## Mg6GeO8 [Fm-3m]
PET-OMat-S (machine-learned potential) results
shear modulus (Hill average): 96.43 GPa
Young's modulus (Hill average): 233.5 GPa
elastic constant C11: 234.9 GPa
elastic constant C12: 84.40 GPa
elastic constant C44: 113.8 GPa
Poisson's ratio (Hill average): 0.211

## BiIn2NaI6 [R3]
TPSS results
calculated smallest direct gap: 2.180 eV

## SnAl2GaCo4 [Pmmm]
DFT-HSE06 results
remark: doubtful
formation energy: -0.22 eV/atom

## BiBaK [F-43m], using the KBaSb cell parameters
r2SCAN-L results
calculated smallest direct gap: 1.378 eV

## InCuSiSe4 [I-4]
DFT-r2SCAN results
volume: 25.2 Å³/atom

## 8H-silicon carbide, +3% uniaxial deformation along [1-100]
DFT-r2SCAN results
static dielectric constant: 10.0
measured: unstrained SiC (phase not stated): static permittivity 9.6 (300 K)

## ZnLi4N2 [R-3m]
DFT-r2SCAN results
formation energy: -0.53 eV/atom

## KFrI2 [R-3m], +3% biaxial strain parallel to (0001)
DFT-PBEsol results
energy relative to the unstrained cell: 3.128 meV/atom
mean in-plane stress, positive in tension: 0.323 GPa

## InScSe2 [P63/mmc], +2% biaxial strain parallel to (0001)
r2SCAN+rVV10 results
calculated band gap: 0.27 eV

## Mg6CdS7 [R3m]
DFT-r2SCAN results
volume: 23.1 Å³/atom

## Ni2PdCo [R3m], (0001) biaxial strain, ε_∥ = +2.4%, ε_⊥ = 0
DFT-PBEsol results
density of states within about 0.2 eV of the Fermi level: 1.305 states/eV per atom
mean Fermi velocity: 2.645 10⁵ m/s
spin polarisation near the Fermi level: -71.56 %
largest spin moment on one atom: 1.876 μB
energy relative to the unstrained cell: 20.26 meV/atom
mean in-plane stress, positive in tension: 10.77 GPa

## Sc3YO6 [R-3]
r2SCAN+D3(BJ) results
static dielectric constant: 16.6